Calculated properties

| Crystal | Space group | Functional | net magnetic moment μ [Bohr magnetons per atom] |
|---|---|---|---|
| Y5Ir4Au | P4/mmm | r2SCAN | 0.00 |
| cubic CoCuPd₆ | Fm3̄m | r2SCAN | 0.49 |
| monoclinic Bi₄CoS₇ | C2/m | r2SCAN | 0.00 |
| monoclinic N₂NpRb | C2/m | r2SCAN | 0.50 |